Calculated properties

We ran PBEsol ΔSCF on r2SCAN geometries on the (Lu<sub>Hf</sub> + F<sub>O</sub>) complex in monoclinic HfO<sub>2</sub> [No. 14] (charge 0, on the O site with 3 Hf at 2.04 to 2.14 Å, atom: Lu with 6 O at 2.13 to 2.31 Å and 1 F at 2.22 Å, part of the defect) (remark: such values missed their lab check, which had only other elements) and found that its Lu 4d binding energy minus that of lutetium substituting for hafnium in charge state -1 is 0.52 eV.